Computed values

[DFT-r2SCAN] Tb3CuSiSe7 (P63): formation energy = -1.55 eV/atom
[DFT-r2SCAN] Zr4AgIn (Cmmm): electrons per atom (filled shells, In 5p) = 2.5, band centre from the Fermi level (filled shells, In 5p) = -2.43 eV
[r2SCAN+U] Na2NiRhO4 (P2/m): states at the Fermi level = 0.34 per eV per atom
[DFT-r2SCAN] CrFe2Ni6 (Fmmm): states at the Fermi level per eV per atom of its element (Cr 3d) = 0.68, states at the Fermi level per eV per atom of its element (Fe 3d) = 0.69, states at the Fermi level per eV per atom of its element (Ni 3d) = 0.64
[DFT-HSE06] K2Ce2SnSe6 (C2/m): calculated least direct gap = 1.13 eV, calculated band gap with spin-orbit coupling = 0.98 eV, calculated least direct gap with spin-orbit coupling = 0.98 eV
[DFT-r2SCAN] Hf2Au (I4/mmm): nearest neighbours (Hf–Au) = 2.97 Å
[DFT-HSE06] Na4CoAuO5 (Cmcm): sizes of the largest moments within atomic spheres (Co) = 2.82 μB, sizes of the largest moments within atomic spheres (O) = 0.38 μB
[DFT-r2SCAN] Y2RuRh (P4/mmm): plasma frequency = 5.85 eV, rms Fermi velocity = 7.80 ×10⁵ m/s, resistivity times mean free path = 11.6 ×10⁻¹⁶ Ω m², lowest plasma frequency = 5.72 eV, highest plasma frequency = 5.92 eV, resistivity times mean free path along best axis = 11.3 ×10⁻¹⁶ Ω m²
[DFT-r2SCAN] NiRh3B2 (C2/m): permittivity at 633 nm (ε1) = -6.7, permittivity at 633 nm (ε2) = 17
[DFT-HSE06] Na2BaCrO4 (I-42m): calculated least direct gap = 3.98 eV
[DFT-HSE06] Rb3RuF6 (P-1): calculated band gap = 2.74 eV
[DFT-r2SCAN] SrCa2LaPt (P4/mmm): width of hyperbolic range = 0.00 eV, mean interband ε2 from 800 to 2500 nm = 27